Calculated properties

DFT-r2SCAN gives WPd2 (space group Immm, no. 71) a CIELAB lightness L* of 80, a CIE 1976 a* coordinate of 2, a b* (CIELAB color) of 1 and a CIE 1976 a,b chroma of 2.
DFT-r2SCAN predicts that Y4Zn2In5 (space group P2/m, no. 10) has a bulk modulus B of 62 GPa.
DFT-r2SCAN predicts that V2CrFe (space group P4/mmm, no. 123) has a plasma frequency of 4.74 eV, an rms band velocity at the Fermi level of 4.47 ×10⁵ m/s, a ρλ of 10.5 ×10⁻¹⁶ Ω m², a minimum plasma frequency of 4.68 eV, a highest plasma frequency ωp in any direction of 4.86 eV and a product of resistivity and electron mean free path along the most favourable axis of 10.5 ×10⁻¹⁶ Ω m².
DFT-r2SCAN gives ZrMnRuRh (space group F-43m, no. 216) an interband part of Im ε(ω) at a photon energy of 0.5 eV of 50, an interband part of Im ε(ω) at a photon energy of 0.75 eV of 58, an interband part of Im ε(ω) at a photon energy of 1 eV of 30, an interband part of Im ε(ω) at a photon energy of 1.25 eV of 35, an interband part of Im ε(ω) at a photon energy of 1.5 eV of 32 and an interband part of Im ε(ω) at a photon energy of 2 eV of 24.
DFT-r2SCAN gives Sc11Ir4In9 (space group Cmmm, no. 65) a ⟨V_Bader⟩(Sc) of 12.1 Å3, a ⟨V_Bader⟩(Ir) of 26.8 Å3 and a ⟨V_Bader⟩(In) of 28.5 Å3.
DFT-r2SCAN predicts that Bi9Si6O26 (space group P1, no. 1) has a formation enthalpy of -2.02 eV/atom.
DFT-r2SCAN gives Ti5NiSb3 (space group P63/mcm, no. 193) a rigidity modulus of 71.4 GPa, a Young's modulus E of 181 GPa, a Poisson's coefficient ν of 0.27, a mass per unit volume of 7.06 g/cm^3, a bulk modulus under hydrostatic loading of 129 GPa and a universal anisotropy factor AU of 0.10.
DFT-r2SCAN gives RbSrZnF6 (space group Imma, no. 74) a Vzz(Rb) of -4.48 ×10²¹ V/m², a Rb-site field-gradient asymmetry parameter of 0.78, a magnitude of the Rb quadrupole coupling constant of 14.5 MHz, a highest-frequency Rb NQR line of 7.93 MHz, a Vzz(Sr) of -8.46 ×10²¹ V/m² and a Sr-site field-gradient asymmetry parameter of 0.05.
DFT-r2SCAN predicts that SrMgCu10 (space group Pmmm, no. 47) has a 11 component of the elastic stiffness tensor in Voigt notation of 194 GPa, a 12 component of the elastic stiffness tensor in Voigt notation of 81.1 GPa, a 13 component of the elastic stiffness tensor in Voigt notation of 67.2 GPa, a 22 component of the elastic stiffness tensor in Voigt notation of 156 GPa, a 23 component of the elastic stiffness tensor in Voigt notation of 73.2 GPa and a 33 component of the elastic stiffness tensor in Voigt notation of 154 GPa.
r2SCAN + spin-orbit coupling gives TaCo2Au (space group P4/mmm, no. 123) a magnetocrystalline anisotropy energy per unit volume of -2.55 MJ/m³ and a magnetic anisotropy energy (MAE) of -0.44 meV per magnetic atom.
DFT-r2SCAN gives Y3Fe8Al (space group R3m) a mean Bader charge on yttrium atoms of 1.44 e, a mean Bader charge on iron atoms of -0.56 e and a mean Bader charge on aluminum atoms of 0.19 e.
DFT-r2SCAN gives CaIr6Si4 (space group P-6m2, no. 187) an interband part of Im ε(ω) at a photon energy of 3 eV of 14 and an interband part of Im ε(ω) at a photon energy of 5 eV of 8.8.